Simulation summary

Ag<sub>4</sub>Al<sub>3</sub>, slab model of the (100) surface, ~11 Å thick ({211} of the parent cubic lattice), outermost Ag replaced by Hg
functional: LDA
remark: doubtful
density of states within about 0.2 eV of the Fermi level: 0.285 states/eV per atom

VMoC (#29), B<sub>C</sub>, 1/8 substitution
functional: HSE06
remark: doubtful: it includes the strain energy of another functional's geometry
substitution energy: 0.39 eV

BaMg<sub>2</sub>Bi<sub>2</sub> (#139)
functional: mBEEF
remark: doubtful: it includes the strain energy of another functional's geometry
formation energy: -0.67 eV/atom

PtIn<sub>2</sub> (#225), Ga<sub>In</sub>, with 6.25% gallium
functional: r²SCAN+rVV10
density of states within about 0.4 eV of the Fermi level: 0.399 states/eV per atom

BeHg3S4 (I-42m), (100) surface, 11.2 Å film
functional: PET-OMat-S (machine-learned potential)
surface energy: 0.43 J/m2

Ba2ZnH6 (Fmmm)
functional: r2SCAN
volume: 13.7 Å³/atom

ScZrZn<sub>2</sub> (#63)
functional: r²SCAN+D3(BJ)-ATM
formation energy: -0.37 eV/atom

Sb<sub>2</sub>SnTeSe<sub>4</sub> (#1)
functional: MS-B86bl
hole mass (harmonic mean over directions): 0.637 m_e

HfSSe (C2/m), sheet, 5 layers
functional: r2SCAN
hole mass (harmonic mean over directions): 0.213 m_e

(1 1 0) IrPdCuGa surface (#216), 6.3 Å slab
functional: PBEsol
work function: 5.09 eV

ZrO2I2 (P-1)
functional: r²SCAN+D3(BJ)
formation energy: -1.64 eV/atom

cubic Laves phase NbCo<sub>2</sub>, Rh<sub>Nb</sub>, 1/8 substitution
functional: HSE12s
spin polarisation near the Fermi level: 1.67 %
largest spin moment on one atom: 2.425 μB

Zr6NO (P-31c), F substituting for O, 1 in 4
functional: r2SCAN
substitution energy: 1.73 eV

(0 0 1) Ti<sub>5</sub>Co<sub>6</sub>Ni surface (#71), 11.8 Å slab
functional: r2SCAN
mean distance to the nearest neighbour: 2.413 Å
distance between the film's outermost nuclei: 10.41 Å
shortest distance between two atoms: 2.294 Å

Hf<sub>2</sub>SnGeO<sub>8</sub> (#35), Ti<sub>Sn</sub>, 1/4 substitution
functional: r²SCAN+SOC
substitution energy: -4.44 eV

ScAlN<sub>2</sub> (#156), Ge<sub>Al</sub> (site 1 of 2), 1/8 substitution
functional: PBEsol
substitution energy: 3.65 eV